{"formula": "trigonal NbW3Se7Te", "sg": "P3m1", "case": "uniaxial strain ∥ [1-100]: -3%", "xc": "r2SCAN+D3(BJ)", "average DOS within approximately ±0.4 eV of the Fermi level [states/eV per atom]": 0.253, "strain energy [meV per atom]": 8.130, "uniaxial tensile stress (negative in compression) [GPa]": -3.813}
{"formula": "tetragonal ordered W1.5Mo0.5CuAl5", "sg": "P4/mmm", "xc": "PET-OMat-S (machine-learned potential)", "elastic tensor component C44 [GPa]": 100.9, "Voigt-Reuss-Hill Poisson ratio ν_VRH": 0.214, "isotropic aggregate VP [km s⁻¹]": 6.220, "isotropic aggregate VS [km s⁻¹]": 3.750, "ΘD (elastic) [K]": 503.2}
{"formula": "rhombohedral ordered Mg0.2Cd0.8S0.6Se0.4", "sg": "R3m", "xc": "MACE-MPA-0 (machine-learned potential)", "bulk elastic modulus [GPa]": 47}
{"formula": "monoclinic Sn2PtSe6", "sg": "C2/m", "case": "+2% biaxial (001) strain at constant perpendicular cell length", "xc": "rev-vdW-DF2", "remark": "doubtful: the gap is so narrow that the bands may be crossed or inverted", "theoretical Eg (direct) [eV]": 0.504}
{"formula": "ZrS2", "case": "sheet, on the lattice of SnS2", "xc": "r2SCAN", "hole eff. mass (directional harmonic avg.) [m0]": 0.280}
{"formula": "CuAu-type copper indium sulfide", "case": "+1% [110] uniaxial strain, lateral dimensions fixed", "xc": "r2SCAN", "theoretical band gap [eV]": 0.3, "observed": "unstrained CuInS2 (chalcopyrite, I-42d): band gap 1.53 eV (300 K)"}
{"formula": "Al2SSeTe", "sg": "P1", "case": "P1 order with 52% unlike pairs", "xc": "r2SCAN50", "remark": "doubtful: it includes the strain energy of another functional's geometry", "energy difference ΔE with respect to the Cm ordered configuration [meV per atom]": -12.48}
{"formula": "triclinic CoNiAl12", "sg": "P-1", "case": "uniaxial strain ∥ [001]: -1.2%", "xc": "GAM", "average DOS within approximately ±0.4 eV of the Fermi level [states/eV per atom]": 0.399, "strain energy [meV per atom]": 1.004, "uniaxial tensile stress (negative in compression) [GPa]": -1.771}